- Cl8Cs6Pb (R-3): r2SCAN+rVV10 theoretical least direct gap with spin-orbit coupling 4.05 eV
- O5Tl4U (I4/m): r2SCAN theoretical least direct gap with spin-orbit coupling 1.37 eV
- I4InNaRb2 (P2/m): r2SCAN+rVV10 theoretical least direct gap with spin-orbit coupling 3.04 eV
- CsNaPtAs2 (Cmcm): r2SCAN+rVV10 theoretical least direct gap with spin-orbit coupling 0.66 eV
- Au2Na2P2S6 (C2): r2SCAN theoretical least direct gap with spin-orbit coupling 2.09 eV
- Sn2Si2O7 (P-1): r2SCAN theoretical least direct gap with spin-orbit coupling 3.31 eV
- AlGaIr2Li2Ta2 (P-4m2): r2SCAN theoretical least direct gap with spin-orbit coupling 1.62 eV
- HgZnP2O7 (C2): r2SCAN theoretical least direct gap with spin-orbit coupling 3.30 eV
- Au2Ga2SSe3 (C2): r2SCAN theoretical least direct gap with spin-orbit coupling 1.77 eV
- Ac3O6Y (R-3): r2SCAN theoretical least direct gap with spin-orbit coupling 3.61 eV
- Ag2F6Sn (P21/c): r2SCAN theoretical least direct gap with spin-orbit coupling 2.02 eV
- AgCl6Rb3Tl2 (C2/m): r2SCAN+rVV10 theoretical least direct gap with spin-orbit coupling 3.57 eV